First-principles data

cubic Cu$_3$B$_7$O$_{13}$Cl, B 1s photoelectron line, reference: ZrB2, in space group 191; r2SCAN; binding energy with respect to the top of the valence band 190.44 eV; chemical shift of the core level 2.54 eV; initial-state CLS -0.13 eV; final-state part of the XPS binding energy shift 2.66 eV
chalcopyrite AgAlTe$_2$, Al 2p3/2 photoelectron line; HSE06; binding energy with respect to the top of the valence band 73.43 eV
HfZrO4 (P-1), O 1s core level; HSE06; binding energy with respect to the top of the valence band 526.60 eV
palmierite-type Ba$_3$Nb$_2$O$_8$, O 1s photoelectron line, reference: IrO2, in space group 136; r2SCAN; binding energy with respect to the top of the valence band 527.46 eV; chemical shift of the core level -2.54 eV; initial-state CLS -4.02 eV; final-state part of the XPS binding energy shift 1.48 eV
LaY3O6 (Ia-3), Y 3d5/2 core level; HSE06; binding energy with respect to the top of the valence band 153.06 eV
cubic In$_7$AlAs$_8$ (F$\bar{4}$3m), In 3d5/2 photoelectron line; HSE06; binding energy with respect to the top of the valence band 441.23 eV
monoclinic Ga2S3 (Cc), S 2p3/2 core level; HSE06; binding energy with respect to the top of the valence band 160.70 eV
1T-HfSe$_2$ (P$\bar{3}$m1), Se 3d photoelectron line, reference: 2H-NbSe2, in space group 194; r2SCAN; binding energy with respect to the top of the valence band 53.31 eV; chemical shift of the core level 0.21 eV; initial-state CLS -0.44 eV; final-state part of the XPS binding energy shift 0.64 eV
tetragonal HfZr$_3$O$_8$ (I$\bar{4}$2m), Zr 3d5/2 photoelectron line; HSE06; binding energy with respect to the top of the valence band 177.95 eV
monoclinic VP$_2$O$_7$ (P2$_1$), P 2p photoelectron line, reference: CoP, in space group 62; r2SCAN; binding energy with respect to the top of the valence band 132.36 eV; chemical shift of the core level 2.86 eV; initial-state CLS 0.54 eV; final-state part of the XPS binding energy shift 2.32 eV
monoclinic ZrSn(PO$_4$)$_2$ (C2/m), Sn 3d5/2 photoelectron line; HSE06; binding energy with respect to the top of the valence band 482.77 eV
monoclinic Sb$_2$AsS$_2$ (C2/m), As 3d5/2 photoelectron line; HSE06; binding energy with respect to the top of the valence band 40.53 eV
quartz-type GeO$_2$, O 1s photoelectron line; HSE06; binding energy with respect to the top of the valence band 527.07 eV
hexagonal KAs$_4$O$_6$Br (P6/mmm), K 2p photoelectron line, reference: potassium, in space group 229; r2SCAN; binding energy with respect to the top of the valence band 292.02 eV; chemical shift of the core level -2.58 eV; initial-state CLS -4.20 eV; final-state part of the XPS binding energy shift 1.62 eV
La2W2O9 (P-1), W 4f7/2 core level; HSE06; binding energy with respect to the top of the valence band 32.35 eV
cubic BP, P 2p photoelectron line, reference: CoP, in space group 62; r2SCAN; binding energy with respect to the top of the valence band 129.20 eV; chemical shift of the core level -0.30 eV; initial-state CLS -1.28 eV; final-state part of the XPS binding energy shift 0.98 eV